DFT results

- B4 ZnO, C_O defect, charge -1, spin 1/2, about C1 symmetry, nucleus: Zn with 1 C at 1.95 Å and 3 O at 1.99 to 2.03 Å, 1.95 Å from the atom with the most spin: DFT-HSE06 ⁶⁷Zn quadrupolar coupling constant CQ -19.9 MHz, electric field gradient asymmetry parameter 0.21, site spin magnetisation (Voronoi-cell integration) 0.050 electrons, s-projected spin magnetization within the atom's PAW sphere 0.011 electrons, local p-channel spin population (PAW-sphere projection) 0.018 electrons, d-projected spin magnetization within the atom's PAW sphere 0.020 electrons